Ca4Cd3CuO8 [I4/mmm]
functional: r2SCAN
mass density: 5.212 g/cm^3
average nearest-neighbor distance: 2.170 Å
lattice parameter a: 8.352 Å
unit cell dimension c: 6.295 Å
average distance d_avg from Cu to the 4 nearest atoms: 1.954 Å
average distance d_avg from Cd to the 4 nearest atoms: 2.133 Å

CoFeHf₂Ni₅ [P-1, No. 2]
functional: r2SCAN
mass density: 11.14 g/cm^3
average nearest-neighbor distance: 2.446 Å
lattice parameter a: 4.641 Å
b-axis lattice constant: 4.669 Å
unit cell dimension c: 6.271 Å
average distance d_avg from Co to the 8 nearest atoms: 2.411 Å

BRu₆ScTi [F-43m, No. 216]
functional: r2SCAN
mass density: 9.480 g/cm^3
average nearest-neighbor distance: 2.244 Å
lattice parameter a: 7.924 Å
average distance d_avg from Sc to the 12 nearest atoms: 2.803 Å
average distance d_avg from Ti to the 12 nearest atoms: 2.803 Å

AsB₄BiPSb [Pm, No. 6]
functional: HSE06
mass density: 6.347 g/cm^3
average nearest-neighbor distance: 2.078 Å
lattice parameter a: 6.125 Å
b-axis lattice constant: 3.535 Å
unit cell dimension c: 11.78 Å
conventional unit cell angle β: 99.98 degrees

AuS₃SrY [P2₁/m, No. 11]
functional: HSE06
mass density: 5.527 g/cm^3
average nearest-neighbor distance: 2.675 Å
lattice parameter a: 8.153 Å
b-axis lattice constant: 3.999 Å
unit cell dimension c: 8.928 Å
conventional unit cell angle β: 104.2 degrees

B₄Fe₂MnW₃ [Amm2, No. 38]
functional: PBEsol
mass density: 12.80 g/cm^3
average nearest-neighbor distance: 2.077 Å
lattice parameter a: 3.140 Å
b-axis lattice constant: 7.974 Å
unit cell dimension c: 7.891 Å
average distance d_avg from Mn to the 6 nearest atoms: 2.228 Å

CdHg₆S₆Se [Imm2, No. 44]
functional: r2SCAN
mass density: 7.127 g/cm^3
average nearest-neighbor distance: 2.561 Å
lattice parameter a: 4.216 Å
b-axis lattice constant: 29.48 Å
unit cell dimension c: 5.952 Å
average distance d_avg from S to the 4 nearest atoms: 2.568 Å

Hf2TiTaS2Te5Se [Pm]
functional: r2SCAN+D3(BJ)
mass density: 7.108 g/cm^3
average nearest-neighbor distance: 2.637 Å
lattice parameter a: 9.086 Å
b-axis lattice constant: 3.698 Å
unit cell dimension c: 9.507 Å
conventional unit cell angle β: 91.64 degrees

Ni6Ag2Co3CuSn4 [Cm]
functional: PBEsol
mass density: 9.944 g/cm^3
average nearest-neighbor distance: 2.573 Å
lattice parameter a: 9.365 Å
b-axis lattice constant: 8.595 Å
unit cell dimension c: 7.088 Å
conventional unit cell angle β: 131.3 degrees

CuGaGeZr₆ [P-6, No. 174]
functional: r2SCAN
mass density: 6.913 g/cm^3
average nearest-neighbor distance: 2.785 Å
lattice parameter a: 7.627 Å
unit cell dimension c: 3.591 Å
average distance d_avg from Ga to the 9 nearest atoms: 2.935 Å
average distance d_avg from Ge to the 9 nearest atoms: 2.886 Å

Cr₂Mn₃RbS₈ [C2/m, No. 12]
functional: PBEsol
mass density: 4.323 g/cm^3
average nearest-neighbor distance: 2.368 Å
lattice parameter a: 17.44 Å
b-axis lattice constant: 3.355 Å
unit cell dimension c: 8.298 Å
conventional unit cell angle β: 104.9 degrees

Cu₄O₈Pd [F-43m, No. 216]
functional: PBEsol
mass density: 5.695 g/cm^3
average nearest-neighbor distance: 1.954 Å
lattice parameter a: 8.291 Å
average distance d_avg from Cu to the 4 nearest atoms: 1.947 Å
average distance d_avg from Pd to the 4 nearest atoms: 1.998 Å